DFT results

At the rVV10 level, WMo3Se4Te4 (P3m1) (+1.12% shear strain between [1-100] and [11-20]) shows an energy relative to the unstrained structure of 0.492 meV/atom and a shear stress τ of 0.590 GPa.
According to r2SCAN+D3(BJ), InGaBi2S2 (Cm) (+1.12% shear strain between [001] and [010]) has an energy relative to the unstrained structure of 0.209 meV/atom and a shear stress τ of 0.212 GPa.
According to Buckingham (force field), TiO2-II (Pbcn) (-1.2% uniaxial strain along [010]) has an energy relative to the unstrained structure of 1.061 meV/atom and a uniaxial stress σ (positive in tension) of -2.862 GPa.
According to DFT (PBEsol), hexagonal NaBrF$_{2}$ (P6$_{3}$/mmc) ([0001] axis strained by -1.5%, remaining dimensions unchanged) has an energy relative to the unstrained structure of 0.911 meV/atom and a uniaxial stress σ (positive in tension) of -1.074 GPa.